strontium digermanide (#164), neutral Ge vacancy, simulation box of 27 atoms; PBEsol; average outward breathing displacement of the defect's nearest neighbours -0.397 angstrom; max. displacement of host atoms 0.440 angstrom
ordered Ta0.5Nb0.5C (#143), neutral Ta vacancy (site 2 of 3), simulation box of 36 atoms; r2SCAN; average outward breathing displacement of the defect's nearest neighbours 0.419 angstrom; max. displacement of host atoms 1.038 angstrom